Computed values

According to r²SCAN+D3(BJ), Bi substituting for Se (site 1 of 5) in Mg2Cd3Se5 [Cm] (1 in 15) (remark: doubtful: it includes the strain energy of another functional's geometry) has an energy of substitution of 3.17 eV.

At the PET-OMAD-S (machine-learned potential) level, an As atom occupying a Sb lattice site in ScPd₆Sb [P4/mmm] (1 of 4 replaced) shows an energy of substitution of 0.95 eV.

At the HSE06 level, a Ga atom occupying a Zn lattice site in La₂Pt₃Zn₂ [P2₁/m] (1 of 8 replaced) shows an energy of substitution of -0.42 eV.

According to PBEsol, a Pb atom occupying a Pd lattice site (site 3 of 3) in HfPd₃Te₇Se [P3m1] (1 of 9 replaced) (remark: doubtful: it includes the strain energy of another functional's geometry) has an energy of substitution of 0.90 eV.

At the r2SCAN level, Cs substituting for Rb (next to 3 Bi and 6 K) in Rb2K4SbBi [P-6m2] (1 in 6) shows an energy of substitution of 0.13 eV.

According to r2SCAN, a Mo atom occupying an In lattice site (11-fold site) in Pd₂In₃ [P3̄m1] (1 of 18 replaced) (remark: doubtful) has an energy of substitution of 2.60 eV.

According to HSE06, a Sn atom occupying an As lattice site in La₅In₂As [I4/mcm] (1 of 4 replaced) has an energy of substitution of 0.68 eV.

At the r2SCAN level, a B atom occupying a Si lattice site (site 3 of 4) in ordered Si₀.₅Ge₀.₅ [R3] (1 of 24 replaced) (remark: doubtful) shows an energy of substitution of 0.75 eV.

At the vdW-DF2 level, a Ru atom occupying a Zn lattice site (site 3 of 3) in α-Zn₃P₂ (1 of 24 replaced) (remark: doubtful: it includes the strain energy of another functional's geometry) shows an energy of substitution of 1.64 eV.

According to r2SCAN, an In atom occupying an Al lattice site in Ta₃Al₂C [P4₁32] (1 of 8 replaced) has an energy of substitution of 1.06 eV.

At the r²SCAN+SOC level, an In atom occupying a Pb lattice site (site 1 of 8) in ordered PbS₀.₃₇₅Se₀.₃₇₅Te₀.₂₅ [Pm] (1 of 16 replaced) (remark: doubtful: it includes the strain energy of another functional's geometry) shows an energy of substitution of 0.33 eV.

According to HSE06, an Ag atom occupying a Ni lattice site (site 1 of 2) in Hf₂ZrNi₂Si₃ [C2/m] (1 of 12 replaced) has an energy of substitution of 2.02 eV.

According to r2SCAN, a Te atom occupying a S lattice site (4-fold site) in V₃S₄ [P6₃/m] (1 of 16 replaced) has an energy of substitution of 1.55 eV.

At the LDA level, an Ag atom occupying a Fe lattice site (site 2 of 6) in MnFe₉CoPt [P4mm] (1 of 18 replaced) (remark: doubtful: it includes the strain energy of another functional's geometry) shows an energy of substitution of 1.88 eV.

At the r2SCAN level, a Fe atom occupying a Mn lattice site (6-fold site) in Cr₃Mn₃Te₈ [R3̄m] (1 of 6 replaced) shows an energy of substitution of 1.34 eV.

According to r²SCAN+D3(BJ)+SOC, a Hf atom occupying a Zr lattice site in ZrTe₃ [P2₁/m] (1 of 8 replaced) (remark: doubtful: it includes the strain energy of another functional's geometry) has an energy of substitution of 0.41 eV.

According to MS-PBEl, a S atom occupying a Se lattice site (site 1 of 3) in Cd₅HgSe₃Te₃ [P3m1] (1 of 9 replaced) (remark: doubtful: it includes the strain energy of another functional's geometry) has an energy of substitution of 0.11 eV.

According to HSE06, Zn substituting for Al (next to 1 Ag, 6 Al and 5 Cu) in Ag3Cu2Al5 [Cm] (1 in 15) has an energy of substitution of -0.11 eV.

At the LDA level, a Bi atom occupying a Sb lattice site in NiSnSb [R3̄m] (1 of 8 replaced) (remark: doubtful: it includes the strain energy of another functional's geometry) shows an energy of substitution of 0.25 eV.

At the HSE06 level, a Br atom occupying an I lattice site (site 2 of 2) in Na₂GaI₃ [Immm] (1 of 27 replaced) shows an energy of substitution of -0.47 eV.

According to PBEsol, Zr substituting for Sr in SrAg5 [F-43m] (1 in 4) has an energy of substitution of 1.14 eV.

According to r²SCAN+SOC, a Sb atom occupying a S lattice site (site 2 of 3) in Cu₃AsS₄ [Pmn2₁] (1 of 16 replaced) (remark: doubtful: it includes the strain energy of another functional's geometry) has an energy of substitution of 1.75 eV.

According to PET-OMAD-S (machine-learned potential), Ga substituting for Al in NbRu3Al2 [P4/mmm] (1 in 8) has an energy of substitution of 0.60 eV.

At the vdW-DF2 level, a Lu atom occupying a Pt lattice site in L12 PtCu₃ (1 of 8 replaced) (remark: doubtful: it includes the strain energy of another functional's geometry) shows an energy of substitution of -0.15 eV.